First-principles data

Crystal  Symmetry  System  Method  Remark  Result
triclinic CdLiAgSiSe2S2  P1  -  GW (G₀W₀@r2SCAN)  -  calculated band gap 2.6 eV
tetragonal Ga2Au2Sr  P4/nmm  neutral gold vacancy defect (4-fold site), simulation box of 30 atoms  HSE06  -  density of states within about 0.4 eV of the Fermi level 0.392 states/eV per atom
4Hc-tantalum diselenide  -  tungsten-for-tantalum substitution (site 1 of 2), sublattice concentration 1/12  HSE12  -  density of states within about 0.4 eV of the Fermi level 0.493 states/eV per atom
orthorhombic TiSc2SrO6  Pmn21  neutral hydrogen at an interstitial site, simulation box of 40 atoms  GW (G₀W₀@r2SCAN)  -  calculated widest gap near the Fermi level 3.258 eV; calculated gap between filled and empty levels 1.866 eV
hexagonal Ni3Ti7  P63mc  -  r2SCAN+rVV10  -  density of states within about 0.4 eV of the Fermi level 1.208 states/eV per atom
tetragonal PdIr4Nb5  P4/mmm  (101) surface plane, slab thickness = 11.2 Å  HSE06  doubtful: it includes the strain energy of another functional's geometry  surface energy 2.8 J/m²
rhombohedral Sb2STe2  R-3m  arsenic-for-antimony substitution, sublattice concentration 1/14  r2SCAN+D3(BJ)  -  lattice constant a 4.137 Å; lattice constant c 29.93 Å; mean distance from the doped site to its 6 nearest neighbours 2.883 Å; change in volume per atom -0.724 %
ZrTaCr2O8  Cmmm  neutral O vacancy (next to 2 Cr and 1 Zr), 24-atom cell  PBEsol+DMFT  -  largest lasting moment of a d shell in the paramagnet 2.915 μB; largest instantaneous moment of a d shell 3.059 μB
tetragonal W8Nb  I4/mmm  (100) surface plane, slab thickness = 19.0 Å  r2SCAN+SOC  -  density of states within about 0.2 eV of the Fermi level 0.544 states/eV per atom
orthorhombic NiWSi  Pnma  (001) surface plane, slab thickness = 13.9 Å  r2SCAN  -  density of states within about 0.2 eV of the Fermi level 0.555 states/eV per atom
tetragonal Ir2Mg2Si  P4/mbm  (100) surface plane, slab thickness = 9.1 Å  rev-vdW-DF2  doubtful  density of states within about 0.2 eV of the Fermi level 0.493 states/eV per atom
orthorhombic Ag2CaGeS4  I222  -  r2SCAN  -  median energy of the optical transitions 5.727 eV